First-principles data

[ωB97X-D3(BJ)] gaseous Bi(OMe)3⁻, doublet, anion of: trimethoxobismuth: energy of zero-point vibrations = 3.294 eV
[harmonic transition-state theory on r2SCAN+rVV10//rev-vdW-DF2] decomposition of adsorbed SiH2N(C(CH3)(NCH3))(CH3) to adsorbed SiHN(C(CH3)(NCH3))(CH3) and an adsorbed hydrogen atom on Si-terminated MnP-type RhSi(011) (lattice parameters b < a < c) (remark: the same calculation in rev-vdW-DF2 missed its lab check on barriers): log10 of the forward rate constant in s⁻¹ at 200 °C = 9.6, log10 of the forward rate constant in s⁻¹ at 300 °C = 10.3, log10 of the forward rate constant in s⁻¹ at 400 °C = 10.7, log10 k_b (s⁻¹ per site, unit coverages) at 300 °C = 9.1
[ωB97M-V/C-PCM//B3LYP-D4] the aqueous cleavage of the Si-O bond of Si(OH)F2-OSiH3 (a cluster model of SiO2) by water (helped by ethylenediamine), 3 further explicit waters, etchant at 1 mol/L, associative path (remark: this method missed its lab check): Gibbs free energy of activation ΔG‡ at 25 °C for the greatest climb from the reactants or any previously reached minimum (whether or not on the path) = 53.5 kJ mol⁻¹, log10 k (Eyring, per bond, k in s⁻¹, 25 °C, 1 M etchant) = 3.4
[RPBE + defect scattering theory] LuSi (Cmcm), Si vacancy (remark: not checked against measurements): Tr(Δρ_0)/(3c) (c → 0) = 59.7 μΩ cm per at.%